Q: What does rev-vdW-DF2 give for a 2D sheet of Bi<sub>2</sub>Se<sub>3</sub> (dibismuth triselenide)?
A: The ionization potential is 6.15 eV.

Task: estimate the DFT (PBE) result for Hf<sub>2</sub>CN (No. 12) (C2/m order).
Answer: formation energy -1.20 eV/atom